* TiHfCN in P4/mmm: PET-OMAD-S (machine-learned potential) volume 10.7 Å³/atom
* Si4Ta3Zr in Pmm2: PET-OMat-S (machine-learned potential) volume 16.7 Å³/atom
* Sc2Ge2Se5 in P-3m1: LDA (VWN) hole mass (harmonic mean over directions) 0.819 m_e
* KS3Ta in R3m, at 2 GPa: PET-OMAD-S (machine-learned potential) (remark: doubtful) volume 21.7 Å³/atom
* AlGaP2 in P3m1, +0.8% uniaxial strain along [0001]: BLYP electron effective mass 0.12 m_e
* CdMgS5Zn3 in R3m: DFT (LDA) volume 20.3 Å³/atom
* AsB2In2P3 in Pmm2, +0.75% biaxial strain in the (100) plane: DFT-PBEsol volume 18.3 Å³/atom
* Mg2Sb2Yb in P-3m1, +1.5% biaxial strain in the (0001) plane: DFT-PBEsol lowest optical phonon at the zone centre (negative if imaginary) 78.06 cm⁻¹
* AlInN2 in Cm, +0.8% biaxial strain in the (001) plane: DFT-PBEsol hole mass (harmonic mean over directions) 0.462 m_e, energy relative to the unstrained cell 1.388 meV/atom, mean in-plane stress, positive in tension 2.147 GPa
* F6MgMnSr in P-31c: PBE+U formation energy -3.68 eV/atom
* O8Ti3Zr in Pm: DFT-PBE formation energy -3.12 eV/atom
* MgZnO2 in R3m, at 8 GPa: DFT-PBE electron effective mass 0.25 m_e
* CsCu2Cl3 in Cmcm, +4.5% biaxial strain in the (001) plane: DFT-PBEsol electron effective mass 0.41 m_e
* Ag5Cl4F in I4/mmm: PET-MAD-S 1.6 (machine-learned potential) (remark: without LO-TO splitting) highest zone-center phonon 221 cm-1
* Fe3LaSn2 in P6/mmm, +1.6% biaxial strain in the (0001) plane: DFT-PBE magnetic moment 1.03 μB/atom
* Co4NbTa in P-3m1: DFT-PBE volume 12.7 Å³/atom
* lithium scandate in P-6m2: MACE-MPA-0 (machine-learned potential) formation energy -3.02 eV/atom
* clinopyroxene magnesium metagermanate, +3.6% uniaxial strain along [001]: PET-MAD-S 1.6 (machine-learned potential) energy relative to the unstrained cell 9.389 meV/atom, uniaxial stress, positive in tension 7.731 GPa
* MoN2Nb in Cm, +1% biaxial strain in the (001) plane: PET-MAD-S 1.6 (machine-learned potential) volume 10.6 Å³/atom
* hollandite-type Ir4KO8 in I4/m, -3% biaxial strain in the (001) plane: DFT-PBE density of states within about 0.4 eV of the Fermi level 0.510 states/eV per atom, mean in-plane stress, positive in tension -6.718 GPa
* kagome LuMn6Sn6, no spin: DFT-PBEsol (remark: doubtful) density of states within about 0.4 eV of the Fermi level 1.679 states/eV per atom
* ScGaO3 in C2/m, +3.38% shear strain between [001] and [010]: DFT-PBEsol electron effective mass 0.43 m_e
* wurtzite ZnTe in P63mc, -1% uniaxial strain along [0001]: bond-order (force field) lowest optical phonon at the zone centre (negative if imaginary) 60.21 cm⁻¹
* C4Pb3Zr in Pm, at 3 GPa: DFT-PBEsol density 9.779 g/cm³, mean distance to the nearest neighbour 2.012 Å, mean distance from the Pb site to its first shell of neighbours 2.510 Å